DFT results

crystal; symmetry; system; method; remark; surface energy per unit area [J m-2]
(010)-oriented Ag1 Al2 Cu1 surface; Cm, monoclinic; 5.9 Å thick film; PET-OMAD-S (machine-learned potential); -; 1.21
SrAl2Si2; P-3m1; (11-20) surface, 12.5 Å film; DFT-r2SCAN; doubtful: it includes the strain energy of another functional's geometry; 0.84